First-principles data

| Compound | Symmetry | Theory | DOS(EF) [per eV per atom] |
|---|---|---|---|
| Ca5Ni3 | I4/mcm | DFT (r2SCAN) | 0.61 |
| Ca2Pt2Si | C2/c | DFT (r2SCAN) | 0.42 |
| Mg14ZnAl | Amm2 | DFT (r2SCAN) | 0.38 |
| ordered Ta2.5Nb2.5Mo | C2/m | DFT (r2SCAN) | 1.12 |
| Ba2GaTe | Cmcm | r²SCAN+rVV10 | 0.073 |
| SrMg9Ga2 | I4_1/amd | DFT (r2SCAN) | 0.47 |
| ScAu4ZnAl2 | R-3m | DFT (r2SCAN) | 0.38 |
| Hf3CPN | P-3m1 | DFT (r2SCAN) | 0.24 |
| CaMg2In3 | P6_3/mmc | DFT (r2SCAN) | 0.37 |
| ScMgZr | P4/nmm | DFT (r2SCAN) | 0.94 |
| ordered Mg1.5Zn0.5Ag | P4/mmm | DFT (r2SCAN) | 0.28 |
| GeNb3O6 | P63/mcm | DFT (r2SCAN) | 0.26 |